GaCuBeS3 (space group Cm, monoclinic) was studied in HSE06, where its mean distance d_avg of the 4 nearest atoms from the S site equals 2.243 Å.

ordered Mg0.25Cd0.25Hg0.25Zn0.25S (space group Pm, monoclinic) was studied in HSE06, where its mean distance d_avg of the 4 nearest atoms from the S site equals 2.479 Å.

Mn3BeS4 (space group Cm, monoclinic) was studied in PBEsol, where its mean distance d_avg of the 4 nearest atoms from the S site equals 2.267 Å.

Within HSE06, Zn3Cd2MgS6 (space group Cm, monoclinic) is found to have a mean distance d_avg of the 4 nearest atoms from the S site of 2.435 Å.

ZnHgCdS3 (space group Cm, monoclinic) was studied in r²SCAN, where its mean distance d_avg of the 4 nearest atoms from the S site equals 2.483 Å.